Computed values

[r2SCAN] tetragonal Ba2Cu4InGe3 (space group P-4m2): resistivity times mean free path along worst axis = 23.8 ×10⁻¹⁶ Ω m²
[r2SCAN+rVV10] trigonal Ni2GaTe3 (space group P-3m1): resistivity times mean free path along worst axis = 39.2 ×10⁻¹⁶ Ω m²
[r2SCAN] tetragonal Ba2Ag3ZnSn4 (space group P-4m2): resistivity times mean free path along worst axis = 38.6 ×10⁻¹⁶ Ω m²
[r2SCAN] trigonal YScAg2Sn2 (space group P3m1): resistivity times mean free path along worst axis = 126 ×10⁻¹⁶ Ω m²
[r2SCAN] tetragonal Sc3Ni2Au (space group P4/mmm): resistivity times mean free path along worst axis = 9.38 ×10⁻¹⁶ Ω m²
[r2SCAN] orthorhombic Sc5ZrRu6 (space group Immm): resistivity times mean free path along worst axis = 10.2 ×10⁻¹⁶ Ω m²
[r2SCAN] Ru4Rh4Pt (space group I4/mmm): resistivity times mean free path along worst axis = 8.14 ×10⁻¹⁶ Ω m²
[r2SCAN+rVV10] monoclinic Sr2Pd2As (space group C2/m): resistivity times mean free path along worst axis = 151 ×10⁻¹⁶ Ω m²
[r2SCAN] Y3Cu2Au4 (space group C2/m): resistivity times mean free path along worst axis = 21.0 ×10⁻¹⁶ Ω m²
[r2SCAN] orthorhombic Sc3NiRu2 (space group Cmmm): resistivity times mean free path along worst axis = 14.1 ×10⁻¹⁶ Ω m²
[r2SCAN+rVV10] Ca3RhBi2 (space group Pnma): resistivity times mean free path along worst axis = 328 ×10⁻¹⁶ Ω m²
[r2SCAN] Ti3Mn4Al (space group P4/mmm): resistivity times mean free path along worst axis = 160 ×10⁻¹⁶ Ω m²
[r2SCAN] orthorhombic Ta3Nb2Ru (space group Imma): resistivity times mean free path along worst axis = 11.1 ×10⁻¹⁶ Ω m²
[r2SCAN] tetragonal SrNiGe3 (space group I4mm): resistivity times mean free path along worst axis = 19.9 ×10⁻¹⁶ Ω m²
[r2SCAN] orthorhombic Sc3MgAl (space group Cmcm): resistivity times mean free path along worst axis = 26.5 ×10⁻¹⁶ Ω m², spin polarisation of current = -10 %
[r2SCAN] tetragonal Pd5AuP (space group P4/mmm): resistivity times mean free path along worst axis = 19.1 ×10⁻¹⁶ Ω m²
[r2SCAN] orthorhombic Ca2Au4Zn5 (space group Fmmm): resistivity times mean free path along worst axis = 15.3 ×10⁻¹⁶ Ω m²
[r2SCAN] rhombohedral Ca3Ni7Zn2 (space group R-3m): resistivity times mean free path along worst axis = 21.0 ×10⁻¹⁶ Ω m²
[r2SCAN] rhombohedral LaNiPt2 (space group R-3m): resistivity times mean free path along worst axis = 21.0 ×10⁻¹⁶ Ω m², spin polarisation of current = 5 %
[r2SCAN] rhombohedral SrSiH (space group R-3m): resistivity times mean free path along worst axis = 352 ×10⁻¹⁶ Ω m²
[r2SCAN] Ba4Pt5P5 (space group Cmcm): resistivity times mean free path along worst axis = 47.3 ×10⁻¹⁶ Ω m²
[r2SCAN] orthorhombic Mg3Rh2Cu3 (space group Pmmm): resistivity times mean free path along worst axis = 31.0 ×10⁻¹⁶ Ω m²
[r2SCAN] monoclinic PtCuZn4 (space group C2/m): resistivity times mean free path along worst axis = 9.45 ×10⁻¹⁶ Ω m²
[r2SCAN] tetragonal BaIr2Ga2 (space group I4/mmm): resistivity times mean free path along worst axis = 43.8 ×10⁻¹⁶ Ω m²
[r2SCAN] CaNiZn (space group Imma): resistivity times mean free path along worst axis = 16.9 ×10⁻¹⁶ Ω m²
[r2SCAN] rhombohedral PdAl4Si (space group R-3m): resistivity times mean free path along worst axis = 27.0 ×10⁻¹⁶ Ω m²
[r2SCAN] monoclinic AuIn8Sn2 (space group C2/m): resistivity times mean free path along worst axis = 17.2 ×10⁻¹⁶ Ω m²
[r2SCAN+rVV10] trigonal Cr2RhTe6 (space group P-31m): resistivity times mean free path along worst axis = 66.3 ×10⁻¹⁶ Ω m²
[r2SCAN] monoclinic La4Pd3Au5 (space group Pm): resistivity times mean free path along worst axis = 26.1 ×10⁻¹⁶ Ω m²
[r2SCAN] tetragonal Nb2MoIr (space group P4/mmm): resistivity times mean free path along worst axis = 10.0 ×10⁻¹⁶ Ω m²
[r2SCAN] monoclinic Fe4Rh3Pt2 (space group C2/m): resistivity times mean free path along worst axis = 16.6 ×10⁻¹⁶ Ω m², spin polarisation of current = 55 %
[r2SCAN] tetragonal SrIr2GeSi (space group P4/nmm): resistivity times mean free path along worst axis = 76.3 ×10⁻¹⁶ Ω m²